Calculated properties

Crystal; Symmetry; Case; Method; Remark; Result
monoclinic HfO2; P21/c; As on Hf's site, charge 0, spin 1/2, about C1 symmetry, nucleus: O with 3 Hf at 2.12 to 2.19 Å, 2.46 Å from the atom with the most spin; r²SCAN on HSE06 geometries; "this charge is never the stable one; in a test radical the isotropic part was over 25% off the all-electron value"; "isotropic ¹⁷O hyperfine coupling a -65.1 MHz; axial ¹⁷O hyperfine coupling b (A∥ = a + 2b) -21.3 MHz"
a free-standing (010) film of 6 cation layers cut from polar orthorhombic (Pca21) ZrO2; -; polar axis c, with 1 × (O added as a peroxide) on each face per 27 Å² cell; r²SCAN on r²SCAN+rVV10 geometries; not checked against measurements; "surface energy (mean of both faces, relative to the crystal and free O2 at 0 K) 1.92 J/m2; energy relative to the bulk monoclinic (P21/c) phase and free O2 at 0 K 584.8 meV per cation; energy of the crystal that it was cut from relative to the bulk monoclinic (P21/c) phase 50.0 meV per cation; energy change from the bare film (per O added as a peroxide, taking up O2, negative if favorable) 0.092 eV; magnitude of the difference between its faces' vacuum levels 0.00 eV"
SiH3(NiPr2) adsorbed on Si(111), with one H on each top Si atom; -; coverage 0.87 per nm², intact; rev-vdW-DF2//r²SCAN+rVV10; not checked against measurements; adsorption energy (negative if bound) -0.41 eV
uncovered (111) face of aluminum; -; "F atom (in F5Mo; bonded to Mo) of the adsorbed product of the step MoF6 → MoF5* + F*, surface concentration Γ = 0.91 nm⁻²"; r²SCAN ΔSCF on r²SCAN+rVV10 geometries; "not checked against measurements; the product may have lower forms"; initial-state part of the F 1s shift (relative to F bonded to Mo in gaseous MoF6, after adding the adsorbate-free surface's work function) -3.49 eV